Simulation summary

cubic Sc2O3 in Ia-3, Pd migration by the interstitial mechanism, path: the lowest for long-range travel, charge 0 | PBEsol (remark: a rival form or path lies close; not checked against measurements) | ΔP<sub>min</sub>, lowest principal value of the transition-state elastic dipole tensor less the orientational average of the ground-state one (P > 0 for expansion) -3.0 eV | intermediate principal value of the saddle-point elastic dipole tensor relative to the orientation-averaged ground state (positive = expansive) 3.7 eV | ΔP<sub>max</sub>, largest principal elastic dipole of the transition state after subtracting the orientation-averaged ground-state dipole (positive for dilatation of the crystal) 12.8 eV
Ni, V<sub>Ni</sub>-mediated Zn<sub>Ni</sub> diffusion, path: the lowest for long-range travel | PBEsol (remark: the same calculation in RPBE missed its lab check) | ΔP<sub>min</sub>, lowest principal value of the transition-state elastic dipole tensor less the orientational average of the ground-state one (P > 0 for expansion) -1.2 eV | intermediate principal value of the saddle-point elastic dipole tensor relative to the orientation-averaged ground state (positive = expansive) -0.1 eV | ΔP<sub>max</sub>, largest principal elastic dipole of the transition state after subtracting the orientation-averaged ground-state dipole (positive for dilatation of the crystal) 8.2 eV
gallium phosphide (GaP), V<sub>P</sub>-mediated As<sub>P</sub> diffusion, path: the lowest for long-range travel, charge -1 | HSE06 (remark: a rival form or path lies close; not checked against measurements) | ΔP<sub>min</sub>, lowest principal value of the transition-state elastic dipole tensor less the orientational average of the ground-state one (P > 0 for expansion) -6.4 eV | intermediate principal value of the saddle-point elastic dipole tensor relative to the orientation-averaged ground state (positive = expansive) 4.7 eV | ΔP<sub>max</sub>, largest principal elastic dipole of the transition state after subtracting the orientation-averaged ground-state dipole (positive for dilatation of the crystal) 14.6 eV
cubic BAs in F-43m, K migration by the interstitial mechanism, path: the lowest for long-range travel, charge +1 | r2SCAN (remark: not checked against measurements) | ΔP<sub>min</sub>, lowest principal value of the transition-state elastic dipole tensor less the orientational average of the ground-state one (P > 0 for expansion) -11.8 eV | intermediate principal value of the saddle-point elastic dipole tensor relative to the orientation-averaged ground state (positive = expansive) -6.4 eV | ΔP<sub>max</sub>, largest principal elastic dipole of the transition state after subtracting the orientation-averaged ground-state dipole (positive for dilatation of the crystal) 20.9 eV
Ag, vacancy-mediated vanadium diffusion on the Ag sublattice, path: the lowest for long-range travel | r2SCAN (remark: a rival form or path lies close; the same calculation in PBEsol missed its lab check) | ΔP<sub>min</sub>, lowest principal value of the transition-state elastic dipole tensor less the orientational average of the ground-state one (P > 0 for expansion) -1.0 eV | intermediate principal value of the saddle-point elastic dipole tensor relative to the orientation-averaged ground state (positive = expansive) 1.2 eV | ΔP<sub>max</sub>, largest principal elastic dipole of the transition state after subtracting the orientation-averaged ground-state dipole (positive for dilatation of the crystal) 5.3 eV
rutile SnO2 in P42/mnm, Br migration by the interstitial mechanism, path: the lowest for long-range travel along one line, charge +1 | r2SCAN (remark: a rival form or path lies close; not checked against measurements) | ΔP<sub>min</sub>, lowest principal value of the transition-state elastic dipole tensor less the orientational average of the ground-state one (P > 0 for expansion) -15.8 eV | intermediate principal value of the saddle-point elastic dipole tensor relative to the orientation-averaged ground state (positive = expansive) -9.0 eV | ΔP<sub>max</sub>, largest principal elastic dipole of the transition state after subtracting the orientation-averaged ground-state dipole (positive for dilatation of the crystal) 16.2 eV
ZrSiO4 in I41/amd, Li migration by the interstitial mechanism, path: the lowest for long-range travel along one line, charge +1 | r2SCAN (remark: not checked against measurements) | ΔP<sub>min</sub>, lowest principal value of the transition-state elastic dipole tensor less the orientational average of the ground-state one (P > 0 for expansion) -2.2 eV | intermediate principal value of the saddle-point elastic dipole tensor relative to the orientation-averaged ground state (positive = expansive) -1.1 eV | ΔP<sub>max</sub>, largest principal elastic dipole of the transition state after subtracting the orientation-averaged ground-state dipole (positive for dilatation of the crystal) 1.3 eV
θ-NTa in P-6m2, V<sub>Ta</sub>-mediated Cr<sub>Ta</sub> diffusion, path: the lowest for long-range travel within one plane | RPBE (remark: not checked against measurements) | ΔP<sub>min</sub>, lowest principal value of the transition-state elastic dipole tensor less the orientational average of the ground-state one (P > 0 for expansion) -1.2 eV | intermediate principal value of the saddle-point elastic dipole tensor relative to the orientation-averaged ground state (positive = expansive) 5.5 eV | ΔP<sub>max</sub>, largest principal elastic dipole of the transition state after subtracting the orientation-averaged ground-state dipole (positive for dilatation of the crystal) 16.0 eV
CaF2 in Fm-3m, K migration by the interstitial mechanism, path: the lowest for long-range travel, charge +1 | HSE06 (remark: not checked against measurements) | ΔP<sub>min</sub>, lowest principal value of the transition-state elastic dipole tensor less the orientational average of the ground-state one (P > 0 for expansion) -1.6 eV | intermediate principal value of the saddle-point elastic dipole tensor relative to the orientation-averaged ground state (positive = expansive) 5.6 eV | ΔP<sub>max</sub>, largest principal elastic dipole of the transition state after subtracting the orientation-averaged ground-state dipole (positive for dilatation of the crystal) 10.3 eV
indium phosphide (InP), V<sub>P</sub>-mediated S<sub>P</sub> diffusion, path: the lowest for long-range travel, charge +2 | PBEsol (remark: the pair may not be bound; the same calculation in r2SCAN missed its lab check) | ΔP<sub>min</sub>, lowest principal value of the transition-state elastic dipole tensor less the orientational average of the ground-state one (P > 0 for expansion) -2.1 eV | intermediate principal value of the saddle-point elastic dipole tensor relative to the orientation-averaged ground state (positive = expansive) -1.3 eV | ΔP<sub>max</sub>, largest principal elastic dipole of the transition state after subtracting the orientation-averaged ground-state dipole (positive for dilatation of the crystal) 12.0 eV
zinc-blende GaAs in F-43m, Ca migration by the interstitial mechanism, path: the lowest for long-range travel, charge +2 | PBEsol (remark: the same calculation in r2SCAN missed its lab check) | ΔP<sub>min</sub>, lowest principal value of the transition-state elastic dipole tensor less the orientational average of the ground-state one (P > 0 for expansion) -5.6 eV | intermediate principal value of the saddle-point elastic dipole tensor relative to the orientation-averaged ground state (positive = expansive) 7.3 eV | ΔP<sub>max</sub>, largest principal elastic dipole of the transition state after subtracting the orientation-averaged ground-state dipole (positive for dilatation of the crystal) 7.3 eV
c-BN, V<sub>B</sub>-mediated Be<sub>B</sub> diffusion, path: the lowest for long-range travel, charge -4 | PBEsol (remark: the pair may not be bound; not checked against measurements) | ΔP<sub>min</sub>, lowest principal value of the transition-state elastic dipole tensor less the orientational average of the ground-state one (P > 0 for expansion) -6.2 eV | intermediate principal value of the saddle-point elastic dipole tensor relative to the orientation-averaged ground state (positive = expansive) -1.9 eV | ΔP<sub>max</sub>, largest principal elastic dipole of the transition state after subtracting the orientation-averaged ground-state dipole (positive for dilatation of the crystal) 13.2 eV